Calculations on HfMnPd6 (P4/mmm) with GGA-PBEsol yield an elastic tensor component C$_{44}$ of 111.7 GPa, a Poisson's ratio from the Hill-averaged bulk and shear moduli of 0.320, a longitudinal acoustic velocity (polycrystalline average) of 4.915 km s⁻¹, a polycrystalline transverse sound velocity of 2.528 km s⁻¹ and a Θ$_{D}$ (elastic) of 342.3 K.

With r²SCAN, we obtain for TiPdNiGa (F-43m) a density of states within about 0.2 eV of the Fermi energy of 0.790 states/eV per atom, a Fermi velocity averaged over the Fermi surface of 3.021 10⁵ m/s, a modulus of rigidity (Hill average) of 31.45 GPa, a Hill Young's modulus E$_{H}$ of 89.10 GPa, an elastic tensor component C$_{11}$ of 188.7 GPa and an elastic tensor component C$_{12}$ of 171.6 GPa.

With GGA-PBEsol, we obtain for NbV5 (P-3m1) (-1% uniaxial strain along [0001]) a mean atomic volume of 13.7 Å^3/atom.

With vdW-DF-cx, we obtain for ordered W$_{0.5}$Mo$_{0.5}$VSe$_{4}$ (No. 8) (-2.4% (100) biaxial strain) a density of states within about 0.4 eV of the Fermi energy of 0.433 states/eV per atom.

Calculations on Al$_{6}$NP$_{4}$As (No. 156) with MACE-MPA-0 (machine-learned potential) yield a formation energy per atom of -0.59 eV atom⁻¹.

Calculations on ScAgTe2 (P3m1) with MS-PBEl yield a computed smallest valence-to-conduction band gap at the same k-point of 1.254 eV.

With PBEsol+DMFT, we obtain for Zr$_{2}$HfCu$_{2}$S$_{8}$ (No. 12) a largest screened d-shell local moment in the paramagnetic phase of 0.058 μB, a max. d-shell μ$_{inst}$ of 0.494 μB and a quasi-particle mass in units of the bare band mass of 1.025.

With PET-OMAD-S (machine-learned potential), we obtain for ordered In$_{0.75}$Ga$_{0.25}$Te$_{0.75}$Se$_{0.25}$ (No. 8) (uniaxially strained by +1.5% along [010]) an energy relative to the unstrained structure of 0.825 meV per atom and an axial stress under uniaxial loading (tensile positive) of 0.664 GPa.

Calculations on SnNiMn (No. 216) with r²SCAN yield a bulk modulus of 102 GPa.

Calculations on Al$_{5}$Pd$_{3}$ (No. 47) with EAM (force field) (remark: doubtful: it relaxed to a cell whose proportions differ from the given one's by over 8%) yield a modulus of rigidity (Hill average) of 37.47 GPa, a Hill Young's modulus E$_{H}$ of 101.2 GPa, a Poisson's ratio from the Hill-averaged bulk and shear moduli of 0.350, a longitudinal acoustic velocity (polycrystalline average) of 5.227 km s⁻¹, a polycrystalline transverse sound velocity of 2.511 km s⁻¹ and a Θ$_{D}$ (elastic) of 334.5 K.

With rVV10, we obtain for Si$_{3}$H$_{12}$AlN (No. 160) an electron effective mass of 1.12 m_0.

With HISS, we obtain for HfZrNi4 (P-3m1) a density of states within about 0.4 eV of the Fermi energy of 0.502 states/eV per atom.